{"formula": "dissociative ionization of gaseous CH3CHF2 into CH3CF2 + H⁺ + 2 e⁻ by electron impact", "case": "parent molecule: 1,1-difluoroethane", "xc": "ωB97M-V//ωB97X-D3(BJ)", "thermochemical threshold at 0 K [eV]": 17.72}